HISS predicts that Sb on La's site in hexagonal La2O3 (P-3m1) (net spin 1 μB at charge -1 and 0 μB at charge -2, in a metastable form at charge -2) (remark: one charge is never the lowest (negative U)) has an offset ΔQ of the potential energy curve minima for charge states -1 and -2 of 3.82 amu^½ Å and a maximum displacement of any atom between the q = -1 and q = -2 geometries of 0.29 Å.
a mean-field microkinetic model on r2SCAN+rVV10//rev-vdW-DF2 (worse than guessing on published processes) gives two-step thermal ALD of TiSi<sub>2</sub> (Ti(CH<sub>3</sub>)Cl<sub>3</sub> → Si<sub>2</sub>H<sub>6</sub>) on the Si-terminated (021) face of C49-TiSi<sub>2</sub> (axis convention a < c < b) (doses: 10 Pa for 2 s then 100 Pa for 10 s, with 5 s purges) (remark: this model missed its lab check; the model has no sink for the precursor's carbon, so any that stays limits growth; no growth of TiSi2, with solid SiC favoured; that may be false, as this functional puts deposition too far uphill) a net Si GPC at 100 °C of 0.00 atoms/nm², a net Ti GPC at 100 °C of 0.00 atoms/nm², a net Si GPC at 400 °C of 0.00 atoms/nm² and a net Ti GPC at 400 °C of 0.00 atoms/nm².